crystal & case & theory & remark & reaction energy per added molecule (on going from 3.97 to 4.54 per nm², negative if favourable) [eV] & reaction energy per added molecule (on going from 4.54 to 5.29 per nm², negative if favourable) [eV] \\
\hline
pristine (0001) facet of Ru & ordered monolayer of the amine C12H27N (R-NH2 → RNH2*, R = dodecyl) & r2SCAN+rVV10 on rev-vdW-DF2 geometries & not checked against measurements; a small difference, which magnifies errors & -1.5 & -1.1 \\